First-principles data

Calculations on a surface As atom (bonded to 3 In, and to Si of the adsorbate; 0.4 Å below the adsorbate-free surface's top heavy atom) beside the adsorbed product of the step SiH3(NiPr2) → SiH3* + NiPr2* on bare InAs(110) (coverage 0.64 per nm²) with PBEsol ΔSCF on r²SCAN+rVV10 geometries (remark: its lab check passed, but had no case like this; the product may have lower forms) yield a XPS chemical shift of As 3d5/2 from the substrate component of 0.31 eV.